Crystal & Space group & System & Functional & Remark & Result \\
\hline
GeSiC2 & R3m & (0001) plane strained biaxially by +0.8% & PBEsol on HSE06 bands + SOC & doubtful & electron mobility (directional average, 300 K) 750.9 cm2/V·s; mean electron mobility in the plane of strain at 300 K 660.7 cm2/V·s; out-of-plane component of the electron mobility μn under in-plane strain (300 K) 931.1 cm2/V·s; μh (300 K, directional average) 313.0 cm2/V·s; mean mobility of holes parallel to the strained plane at 300 K 443.0 cm2/V·s; component of the hole mobility tensor normal to the strained plane at 300 K 53.17 cm2/V·s \\
YScAlN3 & P3m1 & -1% biaxial strain in the (0001) plane & PBEsol on HSE06 bands + SOC & - & electron mobility (directional average, 300 K) 512.8 cm2/V·s; mean electron mobility in the plane of strain at 300 K 515.3 cm2/V·s; out-of-plane component of the electron mobility μn under in-plane strain (300 K) 507.7 cm2/V·s; μh (300 K, directional average) 315.4 cm2/V·s; mean mobility of holes parallel to the strained plane at 300 K 208.2 cm2/V·s; component of the hole mobility tensor normal to the strained plane at 300 K 529.6 cm2/V·s \\
antifluorite disodium selenide & - & - & PBEsol on HSE06 bands + SOC & - & electron mobility (directional average, 300 K) 103.5 cm2/V·s \\
scandium indium nitride (ScInN2) & R-3m & - & PBEsol on HSE06 bands + SOC & doubtful & electron mobility (directional average, 300 K) 109.4 cm2/V·s; basal-plane component of the electron mobility tensor at 300 K 106.2 cm2/V·s; μe along c at 300 K 115.9 cm2/V·s; μh (300 K, directional average) 149.1 cm2/V·s; hole mobility in the ab plane at 300 K 184.2 cm2/V·s; 300 K hole mobility along the crystallographic c axis 78.78 cm2/V·s \\
SnSiO4 & Cmmm & - & PBEsol on HSE06 bands + SOC & - & electron mobility (directional average, 300 K) 310.4 cm2/V·s \\
magnesium zinc oxide (MgZnO2) & P-4m2 & (100) plane strained biaxially by -1.6% & PBEsol on HSE06 bands + SOC & - & electron mobility (directional average, 300 K) 178.8 cm2/V·s; mean electron mobility in the plane of strain at 300 K 172.4 cm2/V·s; out-of-plane component of the electron mobility μn under in-plane strain (300 K) 191.6 cm2/V·s \\